Task: estimate the r2SCAN result for Ca2NCl (R-3m).
Answer: shear modulus 43.5 GPa, Young's modulus 107 GPa, Poisson's ratio 0.23, ρ 2.84 g cm⁻³, B 64.7 GPa and universal anisotropy index (5G_V/G_R + K_V/K_R − 6) 0.17

Task: estimate the r2SCAN result for BaAuAl2Sn (I4mm).
Answer: shear modulus 33.5 GPa, Young's modulus 85.0 GPa, Poisson's ratio 0.27, ρ 6.87 g cm⁻³, B 61.1 GPa and universal anisotropy index (5G_V/G_R + K_V/K_R − 6) 0.36

Task: estimate the r2SCAN result for ZrInAl (I41/amd).
Answer: shear modulus 67.6 GPa, Young's modulus 165 GPa, Poisson's ratio 0.22, ρ 6.47 g cm⁻³, B 99.7 GPa and universal anisotropy index (5G_V/G_R + K_V/K_R − 6) 0.11

Q: What does r2SCAN give for Ru3Pt (P-6m2)?
A: The shear modulus is 149 GPa, the Young's modulus is 385 GPa, the Poisson's ratio is 0.30, the ρ is 14.8 g cm⁻³, the B is 314 GPa and the universal anisotropy index (5G_V/G_R + K_V/K_R − 6) is 0.28.

Q: What does r2SCAN give for Mg3ZrCu4 (R-3m)?
A: The shear modulus is 40.8 GPa, the Young's modulus is 106 GPa, the Poisson's ratio is 0.30, the ρ is 5.51 g cm⁻³, the B is 87.7 GPa and the universal anisotropy index (5G_V/G_R + K_V/K_R − 6) is 1.8.

Task: estimate the r2SCAN result for ZrPt (Pm-3m).
Answer: shear modulus 17.7 GPa, Young's modulus 51.3 GPa, Poisson's ratio 0.45, ρ 12.7 g cm⁻³, B 178 GPa and universal anisotropy index (5G_V/G_R + K_V/K_R − 6) 2.9

Task: estimate the r2SCAN result for CuPtWO6 (Pc).
Answer: shear modulus 71.0 GPa, Young's modulus 191 GPa, Poisson's ratio 0.35, ρ 9.13 g cm⁻³, B 205 GPa and universal anisotropy index (5G_V/G_R + K_V/K_R − 6) 1.6

Task: estimate the r²SCAN+rVV10 result for Ca5Ga2Sb6 (Pbam).
Answer: shear modulus 27.1 GPa, Young's modulus 67.4 GPa, Poisson's ratio 0.24, ρ 4.76 g cm⁻³, B 43.7 GPa and universal anisotropy index (5G_V/G_R + K_V/K_R − 6) 0.15
In experiments on it, the shear modulus is 23.5 GPa (speed of sound), the density is 4.7 g/cm³ (orthorhombic, from X-ray cell) and the bulk modulus is 40.9 GPa (speed of sound).

Q: What does r2SCAN give for Ni2Zn (C2/m)?
A: The shear modulus is 74.8 GPa, the Young's modulus is 198 GPa, the Poisson's ratio is 0.32, the ρ is 9.04 g cm⁻³, the B is 184 GPa and the universal anisotropy index (5G_V/G_R + K_V/K_R − 6) is 2.1.

Task: estimate the r2SCAN result for B2 RhAl.
Answer: shear modulus 117 GPa, Young's modulus 298 GPa, Poisson's ratio 0.27, ρ 8.17 g cm⁻³, B 216 GPa and universal anisotropy index (5G_V/G_R + K_V/K_R − 6) 0.01
In experiments on it, the density is 8.1 g/cm³ (X-ray).

Q: What does r2SCAN give for Ca2AgAl2 (C2/m)?
A: The shear modulus is 21.7 GPa, the Young's modulus is 56.5 GPa, the Poisson's ratio is 0.30, the ρ is 3.25 g cm⁻³, the B is 48.1 GPa and the universal anisotropy index (5G_V/G_R + K_V/K_R − 6) is 0.35.

Q: What does r2SCAN give for Cu2InAlSe3S (P1)?
A: The shear modulus is 27.9 GPa, the Young's modulus is 73.9 GPa, the Poisson's ratio is 0.32, the ρ is 5.04 g cm⁻³, the B is 69.3 GPa and the universal anisotropy index (5G_V/G_R + K_V/K_R − 6) is 0.82.

Q: What does r2SCAN give for Ti10CoAs5 (I422)?
A: The shear modulus is 80.4 GPa, the Young's modulus is 204 GPa, the Poisson's ratio is 0.27, the ρ is 6.16 g cm⁻³, the B is 146 GPa and the universal anisotropy index (5G_V/G_R + K_V/K_R − 6) is 0.51.

Q: What does r2SCAN give for ScCrC2 (P6_3/mmc)?
A: The shear modulus is 139 GPa, the Young's modulus is 335 GPa, the Poisson's ratio is 0.21, the ρ is 4.83 g cm⁻³, the B is 189 GPa and the universal anisotropy index (5G_V/G_R + K_V/K_R − 6) is 0.10.

Q: What does r2SCAN give for TmIn (Pm-3m)?
A: The shear modulus is 22.6 GPa, the Young's modulus is 60.6 GPa, the Poisson's ratio is 0.34, the ρ is 9.35 g cm⁻³, the B is 64.1 GPa and the universal anisotropy index (5G_V/G_R + K_V/K_R − 6) is 8.8.

Q: What does r²SCAN+rVV10 give for AgInTeSe (I212121)?
A: The shear modulus is 12.8 GPa, the Young's modulus is 35.3 GPa, the Poisson's ratio is 0.38, the ρ is 5.86 g cm⁻³, the B is 48.0 GPa and the universal anisotropy index (5G_V/G_R + K_V/K_R − 6) is 1.0.

Task: estimate the r²SCAN+rVV10 result for C24H20FeN10O2 (P-1).
Answer: shear modulus 6.4 GPa, Young's modulus 17.1 GPa, Poisson's ratio 0.33, ρ 1.52 g cm⁻³, B 12.3 GPa and universal anisotropy index (5G_V/G_R + K_V/K_R − 6) 20

Task: estimate the r2SCAN result for Y3Mg2AgAu3 (Amm2).
Answer: shear modulus 25.5 GPa, Young's modulus 69.4 GPa, Poisson's ratio 0.36, ρ 8.43 g cm⁻³, B 82.8 GPa and universal anisotropy index (5G_V/G_R + K_V/K_R − 6) 0.75

Task: estimate the r2SCAN result for Mg2Ni6C (Fm-3m).
Answer: shear modulus 80.4 GPa, Young's modulus 209 GPa, Poisson's ratio 0.30, ρ 6.94 g cm⁻³, B 173 GPa and universal anisotropy index (5G_V/G_R + K_V/K_R − 6) 0.52

Q: What does r²SCAN+U give for MnSO3 (R-3)?
A: The shear modulus is 27.1 GPa, the Young's modulus is 71.8 GPa, the Poisson's ratio is 0.32, the ρ is 3.46 g cm⁻³, the B is 68.1 GPa and the universal anisotropy index (5G_V/G_R + K_V/K_R − 6) is 0.91.
Measurements on MnSO3 (phase not stated) find a density of 4 g/cm³ (298 K).

Q: What does r2SCAN give for AgAu6In (Amm2)?
A: The shear modulus is 17.7 GPa, the Young's modulus is 50.8 GPa, the Poisson's ratio is 0.44, the ρ is 16.3 g cm⁻³, the B is 134 GPa and the universal anisotropy index (5G_V/G_R + K_V/K_R − 6) is 1.0.

Task: estimate the r²SCAN+rVV10 result for TaRuTe4 (Pmn2_1).
Answer: shear modulus 17.8 GPa, Young's modulus 46.9 GPa, Poisson's ratio 0.31, ρ 8.45 g cm⁻³, B 35.5 GPa and universal anisotropy index (5G_V/G_R + K_V/K_R − 6) 3.1

Task: estimate the r²SCAN+U result for In3CrO6 (R-3).
Answer: shear modulus 72.1 GPa, Young's modulus 191 GPa, Poisson's ratio 0.32, ρ 6.68 g cm⁻³, B 178 GPa and universal anisotropy index (5G_V/G_R + K_V/K_R − 6) 0.24

Q: What does r2SCAN give for orthorhombic perovskite BaPbO3?
A: The shear modulus is 40.4 GPa, the Young's modulus is 109 GPa, the Poisson's ratio is 0.35, the ρ is 8.26 g cm⁻³, the B is 117 GPa and the universal anisotropy index (5G_V/G_R + K_V/K_R − 6) is 1.3.
Experimentally, BaPbO3 (perovskite, Pm-3m) has a density of 8.3 g/cm³.

Task: estimate the r2SCAN result for Mg2Ag3 (Fdd2).
Answer: shear modulus 30.7 GPa, Young's modulus 81.0 GPa, Poisson's ratio 0.32, ρ 6.92 g cm⁻³, B 75.1 GPa and universal anisotropy index (5G_V/G_R + K_V/K_R − 6) 0.95

Task: estimate the r2SCAN result for BiGaO4 (Cmmm).
Answer: shear modulus 82.5 GPa, Young's modulus 215 GPa, Poisson's ratio 0.30, ρ 8.07 g cm⁻³, B 177 GPa and universal anisotropy index (5G_V/G_R + K_V/K_R − 6) 1.9

Q: What does r2SCAN give for LaYSeS (R3m)?
A: The shear modulus is 40.9 GPa, the Young's modulus is 105 GPa, the Poisson's ratio is 0.29, the ρ is 5.70 g cm⁻³, the B is 81.7 GPa and the universal anisotropy index (5G_V/G_R + K_V/K_R − 6) is 2.3.

Task: estimate the r2SCAN result for NbFeB (P-62m).
Answer: shear modulus 169 GPa, Young's modulus 411 GPa, Poisson's ratio 0.21, ρ 7.94 g cm⁻³, B 238 GPa and universal anisotropy index (5G_V/G_R + K_V/K_R − 6) 0.16

Task: estimate the r2SCAN result for Fe3Ni4Ga (I4/mmm).
Answer: shear modulus 80.0 GPa, Young's modulus 210 GPa, Poisson's ratio 0.31, ρ 8.58 g cm⁻³, B 186 GPa and universal anisotropy index (5G_V/G_R + K_V/K_R − 6) 1.0

Task: estimate the r2SCAN result for Zr3Ru2RhGa3 (P-62m).
Answer: shear modulus 52.3 GPa, Young's modulus 142 GPa, Poisson's ratio 0.36, ρ 8.63 g cm⁻³, B 162 GPa and universal anisotropy index (5G_V/G_R + K_V/K_R − 6) 1.1

Task: estimate the r2SCAN result for CaAl2Se2S2 (Cccm).
Answer: shear modulus 22.2 GPa, Young's modulus 56.4 GPa, Poisson's ratio 0.27, ρ 3.16 g cm⁻³, B 38.8 GPa and universal anisotropy index (5G_V/G_R + K_V/K_R − 6) 1.9

Task: estimate the r2SCAN result for CsTlO2 (R-3m).
Answer: shear modulus 22.5 GPa, Young's modulus 61.7 GPa, Poisson's ratio 0.37, ρ 8.37 g cm⁻³, B 79.9 GPa and universal anisotropy index (5G_V/G_R + K_V/K_R − 6) 2.1